1. the gas-phase insertion MoCl5 + SiCl2 → Mo(SiCl3)Cl4: collision theory for hard spheres 5 Å across (remark: not checked against measurements; no saddle was found, and the real rate may be far lower; may be far slower at low pressure) upper-bound log₁₀[k∞(100 °C)/(cm³ molec⁻¹ s⁻¹)] -9.6, upper-bound log₁₀[k∞(200 °C)/(cm³ molec⁻¹ s⁻¹)] -9.5, upper-bound log₁₀[k∞(300 °C)/(cm³ molec⁻¹ s⁻¹)] -9.5, upper-bound log₁₀[k∞(400 °C)/(cm³ molec⁻¹ s⁻¹)] -9.5
2. the gas-phase ligand exchange Mo(N(CH3)2)4 + Al(CH3)2Cl → Mo(N(CH3)2)3Cl + Al(N(CH3)2)(CH3)2: collision-limit rate theory on r2SCAN-D4//ωB97X-D3(BJ) (remark: not checked against measurements; no saddle was found, and the real rate may be far lower) upper-bound log₁₀[k∞(100 °C)/(cm³ molec⁻¹ s⁻¹)] -10.3, upper-bound log₁₀[k∞(200 °C)/(cm³ molec⁻¹ s⁻¹)] -10.1, upper-bound log₁₀[k∞(300 °C)/(cm³ molec⁻¹ s⁻¹)] -9.9, upper-bound log₁₀[k∞(400 °C)/(cm³ molec⁻¹ s⁻¹)] -9.8
3. gas-phase ligand exchange Ti(N(CH3)2)4 + AlH(CH3)2 → TiH(N(CH3)2)3 + Al(N(CH3)2)(CH3)2: collision-limit rate theory on PW6B95-D3(BJ)//ωB97X-D3(BJ) (remark: not checked against measurements; no saddle was found, and the real rate may be far lower) upper-bound log₁₀[k∞(100 °C)/(cm³ molec⁻¹ s⁻¹)] -10.0, upper-bound log₁₀[k∞(200 °C)/(cm³ molec⁻¹ s⁻¹)] -9.9, upper-bound log₁₀[k∞(300 °C)/(cm³ molec⁻¹ s⁻¹)] -9.8, upper-bound log₁₀[k∞(400 °C)/(cm³ molec⁻¹ s⁻¹)] -9.7
4. ligand redistribution ZrF4(g) + Al(C2H5)3(g) → Zr(C2H5)F3(g) + Al(C2H5)2F(g): collision-limit rate theory on ωB97M-V//ωB97X-D3(BJ) (remark: not checked against measurements; no saddle was found, and the real rate may be far lower; the pair may be trapped as a complex) upper-bound log₁₀[k∞(100 °C)/(cm³ molec⁻¹ s⁻¹)] -10.2, upper-bound log₁₀[k∞(200 °C)/(cm³ molec⁻¹ s⁻¹)] -9.8, upper-bound log₁₀[k∞(300 °C)/(cm³ molec⁻¹ s⁻¹)] -9.7, upper-bound log₁₀[k∞(400 °C)/(cm³ molec⁻¹ s⁻¹)] -9.6
5. ligand redistribution HfCl4(g) + AlH3(g) → HfHCl3(g) + AlH2Cl(g): collision-limit rate theory on PW6B95-D3(BJ)//ωB97X-D3(BJ) (remark: not checked against measurements; no saddle was found, and the real rate may be far lower) upper-bound log₁₀[k∞(100 °C)/(cm³ molec⁻¹ s⁻¹)] -13.1, upper-bound log₁₀[k∞(200 °C)/(cm³ molec⁻¹ s⁻¹)] -12.0, upper-bound log₁₀[k∞(300 °C)/(cm³ molec⁻¹ s⁻¹)] -11.2, upper-bound log₁₀[k∞(400 °C)/(cm³ molec⁻¹ s⁻¹)] -10.7
6. the gas-phase ligand exchange HfCl4 + Al(CH3)3 → Hf(CH3)Cl3 + Al(CH3)2Cl: collision-limit rate theory on PW6B95-D3(BJ)//ωB97X-D3(BJ) (remark: not checked against measurements; no saddle was found, and the real rate may be far lower) upper-bound log₁₀[k∞(100 °C)/(cm³ molec⁻¹ s⁻¹)] -10.3, upper-bound log₁₀[k∞(200 °C)/(cm³ molec⁻¹ s⁻¹)] -10.0, upper-bound log₁₀[k∞(300 °C)/(cm³ molec⁻¹ s⁻¹)] -9.8, upper-bound log₁₀[k∞(400 °C)/(cm³ molec⁻¹ s⁻¹)] -9.6
7. gas-phase ligand exchange Sc(MeCp)3 + AlH3 → ScH(MeCp)2 + AlH2(MeCp): collision-limit rate theory on PW6B95-D3(BJ)//ωB97X-D3(BJ) (remark: not checked against measurements; no saddle was found, and the real rate may be far lower; the pair may be trapped as a complex) upper-bound log₁₀[k∞(100 °C)/(cm³ molec⁻¹ s⁻¹)] -10.6, upper-bound log₁₀[k∞(200 °C)/(cm³ molec⁻¹ s⁻¹)] -9.7, upper-bound log₁₀[k∞(300 °C)/(cm³ molec⁻¹ s⁻¹)] -9.4, upper-bound log₁₀[k∞(400 °C)/(cm³ molec⁻¹ s⁻¹)] -9.3
8. gas-phase abstraction Rh(Me-amd)(CO)2 + OH → Rh(CH3NC(CH3)NCH2)(CO)2 + H2O, Me-amd: N,N'-dimethylacetamidinate: collision theory for hard spheres 5 Å across (remark: not checked against measurements; no saddle was found, and the real rate may be far lower) upper-bound log₁₀[k∞(100 °C)/(cm³ molec⁻¹ s⁻¹)] -9.3, upper-bound log₁₀[k∞(200 °C)/(cm³ molec⁻¹ s⁻¹)] -9.2, upper-bound log₁₀[k∞(300 °C)/(cm³ molec⁻¹ s⁻¹)] -9.2, upper-bound log₁₀[k∞(400 °C)/(cm³ molec⁻¹ s⁻¹)] -9.1
9. ligand redistribution TiF4(g) + AlI3(g) → TiF3I(g) + AlFI2(g): collision-limit rate theory on PW6B95-D3(BJ)//ωB97X-D3(BJ) (remark: not checked against measurements; no saddle was found, and the real rate may be far lower) upper-bound log₁₀[k∞(100 °C)/(cm³ molec⁻¹ s⁻¹)] -9.9, upper-bound log₁₀[k∞(200 °C)/(cm³ molec⁻¹ s⁻¹)] -9.7, upper-bound log₁₀[k∞(300 °C)/(cm³ molec⁻¹ s⁻¹)] -9.7, upper-bound log₁₀[k∞(400 °C)/(cm³ molec⁻¹ s⁻¹)] -9.6
10. ligand redistribution ZrF4(g) + AlCl3(g) → ZrClF3(g) + AlCl2F(g): collision theory for hard spheres 5 Å across (remark: not checked against measurements; no saddle was found, and the real rate may be far lower; the pair may be trapped as a complex) upper-bound log₁₀[k∞(100 °C)/(cm³ molec⁻¹ s⁻¹)] -9.6, upper-bound log₁₀[k∞(200 °C)/(cm³ molec⁻¹ s⁻¹)] -9.6, upper-bound log₁₀[k∞(300 °C)/(cm³ molec⁻¹ s⁻¹)] -9.5, upper-bound log₁₀[k∞(400 °C)/(cm³ molec⁻¹ s⁻¹)] -9.5
11. ligand redistribution ScCl3(g) + Si2H6(g) → ScHCl2(g) + SiH3SiH2Cl(g): collision-limit rate theory on PW6B95-D3(BJ)//ωB97X-D3(BJ) (remark: not checked against measurements; no saddle was found, and the real rate may be far lower) upper-bound log₁₀[k∞(100 °C)/(cm³ molec⁻¹ s⁻¹)] -27.2, upper-bound log₁₀[k∞(200 °C)/(cm³ molec⁻¹ s⁻¹)] -23.1, upper-bound log₁₀[k∞(300 °C)/(cm³ molec⁻¹ s⁻¹)] -20.4, upper-bound log₁₀[k∞(400 °C)/(cm³ molec⁻¹ s⁻¹)] -18.5
12. MoF5 + SiCl3F abstraction channel of the gas-phase MoF6 + SiCl3 reaction: collision theory for hard spheres 5 Å across (remark: not checked against measurements; no saddle was found, and the real rate may be far lower) upper-bound log₁₀[k∞(100 °C)/(cm³ molec⁻¹ s⁻¹)] -9.6, upper-bound log₁₀[k∞(200 °C)/(cm³ molec⁻¹ s⁻¹)] -9.6, upper-bound log₁₀[k∞(300 °C)/(cm³ molec⁻¹ s⁻¹)] -9.5, upper-bound log₁₀[k∞(400 °C)/(cm³ molec⁻¹ s⁻¹)] -9.5
13. gas-phase oxidative addition CoCp(CO) + HI → CoHCpI(CO): collision-limit rate theory on CCSD(T)//ωB97X-D3(BJ) (remark: the same calculation in ωB97M-V missed its lab check on rates; no saddle was found, and the real rate may be far lower; a large T1 diagnostic; needs a change of spin, so may be far slower; may be far slower at low pressure) common logarithm of an upper bound on the second-order rate constant in cm³/molecule/s (100 °C, singlet reaction path, infinite-pressure limit) -9.6, common logarithm of an upper bound on the second-order rate constant in cm³/molecule/s (200 °C, singlet reaction path, infinite-pressure limit) -9.5, common logarithm of an upper bound on the second-order rate constant in cm³/molecule/s (300 °C, singlet reaction path, infinite-pressure limit) -9.5, common logarithm of an upper bound on the second-order rate constant in cm³/molecule/s (400 °C, singlet reaction path, infinite-pressure limit) -9.4
14. ligand redistribution HfCl4(g) + AlI3(g) → HfCl3I(g) + AlClI2(g): collision-limit rate theory on r2SCAN-D4//ωB97X-D3(BJ) (remark: not checked against measurements; no saddle was found, and the real rate may be far lower) upper-bound log₁₀[k∞(100 °C)/(cm³ molec⁻¹ s⁻¹)] -10.0, upper-bound log₁₀[k∞(200 °C)/(cm³ molec⁻¹ s⁻¹)] -9.9, upper-bound log₁₀[k∞(300 °C)/(cm³ molec⁻¹ s⁻¹)] -9.8, upper-bound log₁₀[k∞(400 °C)/(cm³ molec⁻¹ s⁻¹)] -9.8
15. the gas-phase ligand exchange TiI4 + BH3 → TiHI3 + BH2I: collision-limit rate theory on PBE0-D3(BJ)//ωB97X-D3(BJ) (remark: not checked against measurements; no saddle was found, and the real rate may be far lower) upper-bound log₁₀[k∞(100 °C)/(cm³ molec⁻¹ s⁻¹)] -21.1, upper-bound log₁₀[k∞(200 °C)/(cm³ molec⁻¹ s⁻¹)] -18.1, upper-bound log₁₀[k∞(300 °C)/(cm³ molec⁻¹ s⁻¹)] -16.1, upper-bound log₁₀[k∞(400 °C)/(cm³ molec⁻¹ s⁻¹)] -14.7
16. the gas-phase abstraction TiI4 + SiH3 → TiI3 + SiH3I: collision theory for hard spheres 5 Å across (remark: not checked against measurements; no saddle was found, and the real rate may be far lower) upper-bound log₁₀[k∞(100 °C)/(cm³ molec⁻¹ s⁻¹)] -9.4, upper-bound log₁₀[k∞(200 °C)/(cm³ molec⁻¹ s⁻¹)] -9.3, upper-bound log₁₀[k∞(300 °C)/(cm³ molec⁻¹ s⁻¹)] -9.3, upper-bound log₁₀[k∞(400 °C)/(cm³ molec⁻¹ s⁻¹)] -9.3
17. gas-phase oxidative addition CoCp(CO) + SiH4 → CoH(SiH3)Cp(CO): collision-limit rate theory on ωB97M-V//ωB97X-D3(BJ) (remark: this method missed its lab check on rates; no saddle was found, and the real rate may be far lower; needs a change of spin, so may be far slower; may be far slower at low pressure) common logarithm of an upper bound on the second-order rate constant in cm³/molecule/s (100 °C, singlet reaction path, infinite-pressure limit) -9.4, common logarithm of an upper bound on the second-order rate constant in cm³/molecule/s (200 °C, singlet reaction path, infinite-pressure limit) -9.3, common logarithm of an upper bound on the second-order rate constant in cm³/molecule/s (300 °C, singlet reaction path, infinite-pressure limit) -9.4, common logarithm of an upper bound on the second-order rate constant in cm³/molecule/s (400 °C, singlet reaction path, infinite-pressure limit) -9.7
18. ligand redistribution Ni(CH2CHCH2)2(g) + BH3(g) → NiH(CH2CHCH2)(g) + BH2CH2CHCH2(g): collision-limit rate theory on r2SCAN-D4//ωB97X-D3(BJ) (remark: not checked against measurements; no saddle was found, and the real rate may be far lower) upper-bound log₁₀[k∞(100 °C)/(cm³ molec⁻¹ s⁻¹)] -25.5, upper-bound log₁₀[k∞(200 °C)/(cm³ molec⁻¹ s⁻¹)] -21.5, upper-bound log₁₀[k∞(300 °C)/(cm³ molec⁻¹ s⁻¹)] -18.8, upper-bound log₁₀[k∞(400 °C)/(cm³ molec⁻¹ s⁻¹)] -17.0
19. the gas-phase ligand exchange MoO2Br2 + BH3 → MoH(O)2Br + BH2Br: collision-limit rate theory on PW6B95-D3(BJ)//ωB97X-D3(BJ) (remark: not checked against measurements; no saddle was found, and the real rate may be far lower) upper-bound log₁₀[k∞(100 °C)/(cm³ molec⁻¹ s⁻¹)] -14.7, upper-bound log₁₀[k∞(200 °C)/(cm³ molec⁻¹ s⁻¹)] -13.2, upper-bound log₁₀[k∞(300 °C)/(cm³ molec⁻¹ s⁻¹)] -12.3, upper-bound log₁₀[k∞(400 °C)/(cm³ molec⁻¹ s⁻¹)] -11.6
20. the gas-phase insertion CuCl + SiCl2 → Cu(SiCl3): collision theory for hard spheres 5 Å across (remark: not checked against measurements; no saddle was found, and the real rate may be far lower; may be far slower at low pressure) upper-bound log₁₀[k∞(100 °C)/(cm³ molec⁻¹ s⁻¹)] -9.5, upper-bound log₁₀[k∞(200 °C)/(cm³ molec⁻¹ s⁻¹)] -9.5, upper-bound log₁₀[k∞(300 °C)/(cm³ molec⁻¹ s⁻¹)] -9.4, upper-bound log₁₀[k∞(400 °C)/(cm³ molec⁻¹ s⁻¹)] -9.4
21. ligand redistribution TaF5(g) + AlCl3(g) → TaClF4(g) + AlCl2F(g): collision-limit rate theory on ωB97M-V//ωB97X-D3(BJ) (remark: not checked against measurements; no saddle was found, and the real rate may be far lower; the pair may be trapped as a complex) upper-bound log₁₀[k∞(100 °C)/(cm³ molec⁻¹ s⁻¹)] -10.1, upper-bound log₁₀[k∞(200 °C)/(cm³ molec⁻¹ s⁻¹)] -9.9, upper-bound log₁₀[k∞(300 °C)/(cm³ molec⁻¹ s⁻¹)] -9.8, upper-bound log₁₀[k∞(400 °C)/(cm³ molec⁻¹ s⁻¹)] -9.7
22. gas-phase ligand exchange CuCl + SiH3N(CH3)2 → Cu(N(CH3)2) + SiH3Cl: collision-limit rate theory on CCSD(T)//ωB97X-D3(BJ) (remark: not checked against measurements; no saddle was found, and the real rate may be far lower; the pair may be trapped as a complex) upper-bound log₁₀[k∞(100 °C)/(cm³ molec⁻¹ s⁻¹)] -23.4, upper-bound log₁₀[k∞(200 °C)/(cm³ molec⁻¹ s⁻¹)] -20.4, upper-bound log₁₀[k∞(300 °C)/(cm³ molec⁻¹ s⁻¹)] -18.4, upper-bound log₁₀[k∞(400 °C)/(cm³ molec⁻¹ s⁻¹)] -17.0
23. ligand redistribution Al(CH3)2Cl(g) + BH3(g) → AlH(CH3)2(g) + BH2Cl(g): collision-limit rate theory on CCSD(T)//ωB97X-D3(BJ) (remark: not checked against measurements; no saddle was found, and the real rate may be far lower) upper-bound log₁₀[k∞(100 °C)/(cm³ molec⁻¹ s⁻¹)] -19.2, upper-bound log₁₀[k∞(200 °C)/(cm³ molec⁻¹ s⁻¹)] -16.9, upper-bound log₁₀[k∞(300 °C)/(cm³ molec⁻¹ s⁻¹)] -15.4, upper-bound log₁₀[k∞(400 °C)/(cm³ molec⁻¹ s⁻¹)] -14.3
24. gas-phase SiH2Cl2 activation by Co(CH2CHCH2)(CO)2 through oxidative addition to yield CoH(CH2CHCH2)(SiHCl2)(CO)2: collision-limit rate theory on PBE0-D3(BJ)//ωB97X-D3(BJ) (remark: the same calculation in ωB97M-V missed its lab check on rates; no saddle was found, and the real rate may be far lower; a species has a lower, rearranged form; may be far slower at low pressure; the bond is only partly broken in the product) upper-bound log₁₀[k∞(100 °C)/(cm³ molec⁻¹ s⁻¹)] -9.6, upper-bound log₁₀[k∞(200 °C)/(cm³ molec⁻¹ s⁻¹)] -10.2, upper-bound log₁₀[k∞(300 °C)/(cm³ molec⁻¹ s⁻¹)] -11.0, upper-bound log₁₀[k∞(400 °C)/(cm³ molec⁻¹ s⁻¹)] -11.5